DFT results

* OH-terminated α-cristobalite SiO2(101) bearing 4.9 single Si–OH groups per square nanometer, C atom (in C7H15N2, which has no bond to the surface; bonded to 3 H and C; one of 2 alike) of reacted N,N'-dimethyl-2,4-pentanediimine (enamine) (turned into C7H15N2 (with H from the slab, with no bond to the surface)), coverage 0.61 per nm²: PBEsol ΔSCF on r2SCAN+rVV10 geometries (remark: not checked against measurements; other products may be lower) core-level C 1s binding-energy shift (relative to C bonded to 3 H and C in gaseous Hnacnac, 1.50 Å from its heavy neighbour) 0.41 eV